We ran PBEsol on In3Te8Y3Zr [No. 166] and found that its heat of formation is -0.93 eV/atom.
We ran HSE06 on Hf4Ta4GaSi3 [P2] and found that its heat of formation is -0.65 eV/atom.